Simulation summary

We ran r2SCAN on NiZr3O (space group Cmcm) (under biaxial strain of +1% in the (001) plane) and found that its longest distance from Ni to its first shell of neighbours is 2.685 Å and its strain normal to the (001) plane is -0.685 %.
When NiV4 (space group C2/m) (under biaxial strain of +1.5% in the (001) plane) is calculated with r2SCAN, the longest distance from Ni to its first shell of neighbours is 2.955 Å and the strain normal to the (001) plane is -1.412 %.